Calculated properties

Compound  Space group  Case  Theory  Theoretical band gap [eV]
ZnAgRhY  F-43m  -  optB88-vdW  0.00
L12 Co3Ti  Pm-3m  biaxially strained by +1.5% in the (001) plane, cell otherwise fixed  SOGGA  0.00
InBa2O3Cl  P4/nmm  -  DD-RSH-CAM  4.73
CsFr2H3  I4/mmm  -  r2SCAN meta-GGA  2.40